Computed values

According to r2SCAN, Ta interstitial migration in baddeleyite-type HfO2 (path: the lowest for long-range travel along one line, charge +2) (remark: a rival form or path lies close; the supercell may bias an open shell's anisotropy; not checked against measurements) has a lowest principal value of the saddle's elastic dipole less the ground state's orientation average (positive if it expands the crystal) of -9.6 eV, a middle principal value of the saddle's elastic dipole less the ground state's orientation average (positive if it expands the crystal) of 6.4 eV and a highest principal value of the saddle's elastic dipole less the ground state's orientation average (positive if it expands the crystal) of 19.5 eV.

At the HSE06 level, Sn interstitial migration in zinc blende SiGe (an ordered alloy, path: the lowest for long-range travel, charge 0) (remark: a rival form or path lies close; not checked against measurements) shows a lowest principal value of the saddle's elastic dipole less the ground state's orientation average (positive if it expands the crystal) of -10.8 eV, a middle principal value of the saddle's elastic dipole less the ground state's orientation average (positive if it expands the crystal) of -1.8 eV and a highest principal value of the saddle's elastic dipole less the ground state's orientation average (positive if it expands the crystal) of 11.6 eV.

At the DD-r2SCAN level, Ga interstitial migration in hexagonal La2O3 (space group P-3m1, no. 164) (path: the lowest for long-range travel within one plane, charge +1) (remark: a rival form or path lies close; not checked against measurements) shows a lowest principal value of the saddle's elastic dipole less the ground state's orientation average (positive if it expands the crystal) of 2.5 eV, a middle principal value of the saddle's elastic dipole less the ground state's orientation average (positive if it expands the crystal) of 12.1 eV and a highest principal value of the saddle's elastic dipole less the ground state's orientation average (positive if it expands the crystal) of 20.9 eV.

At the r2SCAN level, Hf migration by the interstitial mechanism in C (space group Fd-3m) (path: the lowest for long-range travel, charge 0) (remark: a rival form or path lies close; this method missed its lab check) shows a lowest principal value of the saddle's elastic dipole less the ground state's orientation average (positive if it expands the crystal) of -44.1 eV, a middle principal value of the saddle's elastic dipole less the ground state's orientation average (positive if it expands the crystal) of 5.2 eV and a highest principal value of the saddle's elastic dipole less the ground state's orientation average (positive if it expands the crystal) of 51.4 eV.

At the PBEsol level, Ti vacancy migration in alpha-Ti (path: a nearest-neighbour hop in the basal plane) (remark: this method missed its lab check) shows a lowest principal value of the saddle's elastic dipole less the ground state's orientation average (positive if it expands the crystal) of -6.7 eV, a middle principal value of the saddle's elastic dipole less the ground state's orientation average (positive if it expands the crystal) of -1.3 eV and a highest principal value of the saddle's elastic dipole less the ground state's orientation average (positive if it expands the crystal) of 4.0 eV.

At the r2SCAN level, N-vacancy-assisted migration of N-site C in AlN (path: the lowest for long-range travel within one plane, charge +2) (remark: a rival form or path lies close; not checked against measurements) shows a lowest principal value of the saddle's elastic dipole less the ground state's orientation average (positive if it expands the crystal) of -8.0 eV, a middle principal value of the saddle's elastic dipole less the ground state's orientation average (positive if it expands the crystal) of 0.8 eV and a highest principal value of the saddle's elastic dipole less the ground state's orientation average (positive if it expands the crystal) of 14.3 eV.

According to r2SCAN, P migration by the interstitial mechanism in HfZrO4 (space group Pc) (an ordered alloy, path: the lowest for long-range travel along one line, charge -1) (remark: a rival form or path lies close; not checked against measurements) has a lowest principal value of the saddle's elastic dipole less the ground state's orientation average (positive if it expands the crystal) of -10.6 eV, a middle principal value of the saddle's elastic dipole less the ground state's orientation average (positive if it expands the crystal) of 0.9 eV and a highest principal value of the saddle's elastic dipole less the ground state's orientation average (positive if it expands the crystal) of 19.5 eV.

At the PBEsol level, Au-vacancy-assisted migration of Au-site Pt in Au (path: the lowest for long-range travel) (remark: a rival form or path lies close; this method missed its lab check) shows a lowest principal value of the saddle's elastic dipole less the ground state's orientation average (positive if it expands the crystal) of 0.4 eV, a middle principal value of the saddle's elastic dipole less the ground state's orientation average (positive if it expands the crystal) of 1.6 eV and a highest principal value of the saddle's elastic dipole less the ground state's orientation average (positive if it expands the crystal) of 7.6 eV.

According to HSE06, O-vacancy-assisted migration of O-site F in corundum (Al2O3) (path: the lowest for long-range travel, charge +1) (remark: a rival form or path lies close; not checked against measurements) has a lowest principal value of the saddle's elastic dipole less the ground state's orientation average (positive if it expands the crystal) of -2.1 eV, a middle principal value of the saddle's elastic dipole less the ground state's orientation average (positive if it expands the crystal) of 6.2 eV and a highest principal value of the saddle's elastic dipole less the ground state's orientation average (positive if it expands the crystal) of 10.5 eV.

At the r2SCAN level, La interstitial migration in 4H-SiC (path: the lowest for long-range travel within one plane, charge +3) (remark: not checked against measurements) shows a lowest principal value of the saddle's elastic dipole less the ground state's orientation average (positive if it expands the crystal) of -18.5 eV, a middle principal value of the saddle's elastic dipole less the ground state's orientation average (positive if it expands the crystal) of -5.3 eV and a highest principal value of the saddle's elastic dipole less the ground state's orientation average (positive if it expands the crystal) of 15.2 eV.

At the RPBE level, Ru-vacancy-assisted migration of Ru-site Ni in Ru (path: the lowest for long-range travel) (remark: a rival form or path lies close; the same calculation in PBEsol missed its lab check) shows a lowest principal value of the saddle's elastic dipole less the ground state's orientation average (positive if it expands the crystal) of -0.5 eV, a middle principal value of the saddle's elastic dipole less the ground state's orientation average (positive if it expands the crystal) of 0.3 eV and a highest principal value of the saddle's elastic dipole less the ground state's orientation average (positive if it expands the crystal) of 10.6 eV.

At the PBEsol level, Cl interstitial migration in anatase (TiO2) (path: the lowest for long-range travel within one plane, charge -1) (remark: a rival form or path lies close; not checked against measurements) shows a lowest principal value of the saddle's elastic dipole less the ground state's orientation average (positive if it expands the crystal) of -9.9 eV, a middle principal value of the saddle's elastic dipole less the ground state's orientation average (positive if it expands the crystal) of -3.7 eV and a highest principal value of the saddle's elastic dipole less the ground state's orientation average (positive if it expands the crystal) of 2.4 eV.